Calculated properties

r2SCAN meta-GGA predicts that Ru substituting for Ni at the Σ11 (113)[1-10] symmetric tilt grain boundary in fluorite NiSi2 (substituting on the most open Ni site, one solute atom per 0.72 nm²) (remark: not checked against measurements) has an impurity segregation energy with respect to a substitutional lattice site in bulk NiSi2 (negative if bound) of -0.10 eV.
r2SCAN+rVV10 gives wurtzite AlN with Mg and Zr substituting for 12.5% and 12.5% of all cations, respectively, and successively filling neighboring (0001) planes (Al36Mg6Zr6N48 cell at zero stress, uniform ferroelectric switching through the h-BN-like structure) a transition-state cell volume normalised by the number of cation sites of 21.45 Å³, a ratio of lattice constants c/a at the transition state of 1.283 and a computed bandgap (at the transition state) of 2.96 eV.